Computed values

Formula & Symmetry & Case & Method & Result \\
\hline
GaIn$_6$N$_7$ & R$\bar{3}$ & O on the N site (ON) (next to 6 In), 7.14% O & DFT (PBEsol) & near-Fermi-level density of states (DOS, window half-width ≈ 0.4 eV) 0.064 states/eV per atom \\
Al$_5$BN$_3$As$_3$ & P3m1 & C on the N site (CN) (site 1 of 3), 1 in 12 & hybrid DFT (HSE06) & near-Fermi-level density of states (DOS, window half-width ≈ 0.4 eV) 0.056 states/eV per atom \\
Rb$_{2}$MoBr$_{5}$I & I4mm & $\mathrm{I_{Br}}$[0] (5-fold site), 36-atom supercell & vdW-DF2 & near-Fermi-level density of states (DOS, window half-width ≈ 0.4 eV) 0.415 states/eV per atom; spin polarization near the Fermi level 98.02 %; total magnetic moment per cell 8 Bohr magnetons; maximum atom-resolved spin moment 1.706 Bohr magnetons \\
Ga$_3$Pd$_4$Ca$_2$Si & P$\bar{4}$m2 & Pt on the Pd site (PtPd) (site 1 of 3), 12.5% Pt & TM & near-Fermi-level density of states (DOS, window half-width ≈ 0.4 eV) 0.462 states/eV per atom \\
TiZr$_2$C$_2$ & C2/m & neutral vacant Ti site (VTi), 30-atom cell & DFT (r2SCAN) & near-Fermi-level density of states (DOS, window half-width ≈ 0.4 eV) 0.515 states/eV per atom \\
Ti8GaC4 & I4/m & neutral O interstitial, 26-atom cell & hybrid DFT (HSE06) & near-Fermi-level density of states (DOS, window half-width ≈ 0.4 eV) 0.361 states/eV per atom \\
NiLaO$_3$ & Imma & - & DFT (r2SCAN) & near-Fermi-level density of states (DOS, window half-width ≈ 0.4 eV) 0.112 states/eV per atom; spin polarization near the Fermi level 91.95 %; maximum atom-resolved spin moment 1.008 Bohr magnetons \\
CoAu3Al6 & P3m1 & neutral Au vacancy (next to 8 Al and 3 Au), 40-atom cell & r2SCAN+rVV10 & near-Fermi-level density of states (DOS, window half-width ≈ 0.4 eV) 0.220 states/eV per atom \\